rev-vdW-DF2//r2SCAN+rVV10 run on amorphous HfO₂ surface bearing 6.7 OH groups per nm², reaction [C7H17NO2Si]H* + Hf(NMe2)4 → [C7H17NO2Si]Hf(NMe2)3* + HNMe2 (Hf(NMe2)4 = tetrakis(dimethylamido)hafnium) at a full inhibitor layer of (3-aminopropyl)triethoxysilane (bound by APTES + H* → SiC7H18NO2* + C2H6O; 1.7 per nm²), less one molecule per cell,, simulation cell cross-section 1.19 nm² (remark: not checked against measurements; one patch of a glass that a learned potential made; the reference layer relaxed to a lower form) finished: TS energy relative to separated reactants = 0.48 eV, activation energy from the adsorbed state = 1.68 eV, energy of the adsorbed products relative to the separated reactants = -0.27 eV, net reaction energy with reactants and products at infinite separation = 0.15 eV